r2SCAN predicts that ZrVZn₄ (F-43m) has a lightness in the CIE L*a*b* color space of 81, a redness (a*) of 1, a CIELAB b* of 1 and a CIE 1976 a,b chroma of 1.
r2SCAN predicts that ScIr₂Al (P4/mmm) has a lightness in the CIE L*a*b* color space of 75, a redness (a*) of -1, a CIELAB b* of 1 and a CIE 1976 a,b chroma of 2.
r2SCAN predicts that CaAg₃ (Pmmn) has a lightness in the CIE L*a*b* color space of 92, a redness (a*) of -1, a CIELAB b* of 6 and a CIE 1976 a,b chroma of 6.
r2SCAN gives Mn2IrSi (I-4m2) a lightness in the CIE L*a*b* color space of 78, a redness (a*) of -2, a CIELAB b* of 1 and a CIE 1976 a,b chroma of 2.